crystal; method; Nb-Si distance (new bond in the first product) [Å]; Nb-Si Mayer bond order (new bond in the first product); Hirshfeld charge on the Nb in the first product [e]; H-I distance (new bond in the second product) [Å]; H-I Mayer bond order (new bond in the second product)
silylation channel of the gas-phase NbI5 + SiHCl3 reaction leading to Nb(SiCl3)I4 + HI; ωB97X-D3(BJ); 2.58; 0.92; 0.40; 1.61; 0.99